DFT results

Fe2Si(101) [P4/mmm], thickness t = 10.5 Å / GGA-PBEsol / magnetization M: 0.9 μ_B/atom
Ti2Ru3Ga [P-3m1] / GGA-PBEsol / D(E) averaged from about 0.4 eV below to about 0.4 eV above E_F: 0.569 states/eV per atom
Ag2CuSnSe4 [I-4], (100) surface, 11.7 Å film / r2SCAN+D3(BJ) / valence band maximum below the vacuum level: 5.2 eV
CdSn3Zn2O6 [Cm] / M06-HF / calculated widest DOS gap near the Fermi level E_F: 8.101 eV / calculated energy gap between occupied and unoccupied states: 8.101 eV
ScSbSe3, Pb incorporated on the Sb sublattice in a sheet, substitution level 1/4 / GGA-PBEsol (remark: doubtful) / work function: 5.8 eV
Ba2ZrSnO6 [Fm-3m], neutral Zr-on-Sn antisite, supercell of 40 atoms / r²SCAN / average displacement of first-nearest-neighbor atoms away from the defect site: 0.015 Å / maximum change in position of a host atom: 0.015 Å
Ti6CoCu5(010) [Cmm2], thickness t = 19.4 Å / LDA / D(E) averaged from about 0.2 eV below to about 0.2 eV above E_F: 0.698 states/eV per atom
MnAg3Se4 [I-42m], Fe incorporated on the Mn sublattice, substitution level 1/4 / GGA-PBEsol / D(E) averaged from about 0.4 eV below to about 0.4 eV above E_F: 0.511 states/eV per atom / spin polarization around the Fermi energy: 42.75 % / total spin magnetic moment of the cell: 9.315 μ_B / largest on-site spin moment: 2.618 μ_B
MgRuAs [P4/nmm] / SG4 / D(E) averaged from about 0.4 eV below to about 0.4 eV above E_F: 0.491 states/eV per atom
Mg2Sc3Cu [P4/mmm], (110) surface, 6.9 Å film / GGA-PBEsol / calculated electronic band gap: 0.0 eV
Nb5In [P4/mmm] / HSE06 / D(E) averaged from about 0.4 eV below to about 0.4 eV above E_F: 0.669 states/eV per atom
Sc3Zr, (0001) film, about 8 Å thick, with Lu for the outermost Sc / HSE06 / work function: 3.9 eV